DFT results

We ran HSE06-D3(BJ)//r2SCAN+rVV10 on the reaction Sn* + 4 F* + 4 CH4(g) → Sn vacancy + Sn(CH3)4(g) + 4 HF(g) at a top Sn atom (originally bonded to 6 F) on SnF4 surface with (001) orientation (1.65 nm² supercell) (remark: r2SCAN+rVV10 missed its lab check on which materials etch) and found that its ΔE_rxn per atom removed (overall reaction) is 6.75 eV.